Simulation summary

1. Co diffusion along the Σ27 (115)[1-10] symmetric tilt grain boundary in fcc Cu: r2SCAN (remark: this method missed its lab check; may depend on the cell's width) Co interstitial/interstitialcy migration energy, [55-2] direction 0.83 eV